DFT results

When TiIrSi2 (Pmn21) is calculated with r²SCAN, the density of states within about 0.2 eV of the Fermi level is 0.469 states/eV per atom.